Calculated properties

Compound, Functional, Remark, Migration barrier of the pair of substitutional In and a vacancy on Ru sites (along [1-100]) [eV], Migration barrier of the pair of substitutional In and a vacancy on Ru sites (along [11-2-3]) [eV]
In diffusion along the [1-100] symmetric tilt boundary with a (11-22) boundary plane in hcp Ru, r2SCAN meta-GGA, this method missed its lab check, 2.32, 1.89